{"compound": "hexagonal vanadium nitride (VN)", "space_group": "P6₃mc, No. 186", "system": "biaxial ε_∥ = +0.5%, (0001) plane", "method": "PBE", "total density of states (TDOS) at E_F [states/eV per atom]": 0.505, "Fermi-surface average of v_F [10⁵ m/s]": 2.223, "energy relative to the unstrained structure [meV atom⁻¹]": 0.491, "direction-averaged in-plane stress σ_ip (positive for tension) [GPa]": 1.332}
{"compound": "hexagonal S₂Se₂SnW", "space_group": "P-6m2, No. 187", "method": "rev-vdW-DF2", "total density of states (TDOS) at E_F [states/eV per atom]": 0.322}